DFT results

Within DFT (PBEsol), the alpha-cristobalite germanium oxide(001) surface (film thickness 11.0 Å) is found to have an ionization energy of 8.13 eV. Within MACE-MPA-0 (machine-learned potential), cubic Zr4CuAuSe8 (F-43m) is found to have an energy of formation of -1.07 eV/atom. the monoclinic Ni3Al4(001) surface (C2/m) (film thickness 13.6 Å) was studied in DFT (PBEsol), where its surface energy equals 1.62 J/m2. Substitutional Pd on the Au site (Pd_Au) in tetragonal SrAuSi3 (I4mm) (at a (001) biaxial strain of +0.75% (ordered structure's axes), site fraction 1/9) was studied in WC (remark: doubtful: it includes the strain energy of another functional's geometry), where its substitution energy equals -0.82 eV. The (10-10) surface of wurtzite AlN (P63mc) (5.4 Å film) was studied in HSE06@PBE, where its ionization energy equals 6.55 eV. When AlN (P63mc) is measured, the ionisation energy is 9.5 eV (air-exposed epitaxial film, unchanged after sputter and anneal, synchrotron ARUPS). Within r2SCAN+rVV10, monoclinic iridium ditelluride (C2/m) (remark: doubtful: it includes the strain energy of another functional's geometry) is found to have an energy of formation of -0.36 eV/atom. Within DFT (PBEsol), a neutral vacancy on the Zr sublattice (V_Zr) in monoclinic zirconium oxide (24-site supercell, μ_Zr at the Zr-rich limit) is found to have a defect formation energy of 16.72 eV. Within r2SCAN meta-GGA, rhombohedral GST124 (R3m) is found to have a calculated smallest direct gap of 0.179 eV. Within DFT (PBE), a neutral vacancy on the In sublattice (V_In) in CuAu-ordered In0.5Ga0.5Sb (32-atom host supercell) is found to have a mean outward shift of the defect site's first shell of neighbours of -0.460 Å and a largest shift of a host atom of 0.465 Å. the trigonal GeSi4C(11-20) surface (P3m1) (film thickness 7.2 Å) was studied in DFT (PBEsol), where its mean distance to the nearest neighbour equals 2.140 Å, its distance between the film's outermost nuclei equals 6.600 Å and its shortest distance between two atoms equals 1.867 Å. Within r2SCAN+SOC, neutral interstitial C (C_i) in B1 zirconium mononitride (32-atom host supercell) is found to have a density of states within about 0.4 eV of the Fermi level of 0.288 states/eV per atom. Within DFT-LDA, CuAg3O2 (R-3m) (remark: doubtful: the gap is so narrow that the bands may be crossed or inverted) is found to have a calculated band gap of 0.08 eV. the tetragonal lanthanum copper oxyselenide(100) surface (P4/nmm) (film thickness 8.1 Å) was studied in rVV10 (remark: doubtful: it includes the strain energy of another functional's geometry), where its surface energy equals 0.92 J/m2. An atomically thin sheet of orthorhombic mercuric sulfate (Pmn21) (2-layer slab) was studied in PBE+D3(BJ), where its calculated smallest direct gap equals 2.044 eV. rhombohedral AgAuCd2Sb2 (R3m) was studied in DFT (PBE), where its density of states within about 0.2 eV of the Fermi level equals 0.301 states/eV per atom. the orthorhombic ordered HgSe0.5Te0.5(110) surface (Pmc21) (film thickness 7.8 Å) was studied in r2SCAN+rVV10 (remark: doubtful: it includes the strain energy of another functional's geometry), where its surface energy equals 0.21 J/m2.